First-principles data

## gaseous Zr(SiMe3)(OMe)3, name: trimethoxo(trimethylsilyl)zirconium
ωB97M-V//ωB97X-D3(BJ) results
remark: not checked against measurements; the ion is at best metastable
negative-ion vertical detachment energy: 0.83 eV

## gaseous Hf(SiH3)(NMe2)3, name: tris(dimethylamido)(silyl)hafnium
B2GP-PLYP-D3(BJ)//ωB97X-D3(BJ) results
remark: not checked against measurements; the ion is at best metastable
negative-ion vertical detachment energy: 0.29 eV

## gaseous VCl3(NMe2), name: trichloro(dimethylamido)vanadium
CCSD(T)//ωB97X-D3(BJ) results
remark: not checked against measurements
negative-ion vertical detachment energy: 3.42 eV

## gaseous MnCp(CO)(PH3), name: carbonyl(cyclopentadienyl)(phosphine)manganese
r2SCAN-D4//ωB97X-D3(BJ) results
remark: not checked against measurements
negative-ion vertical detachment energy: 1.11 eV